1. CaAs2O6 [P-31m]: HSE06 formation energy -1.83 eV per atom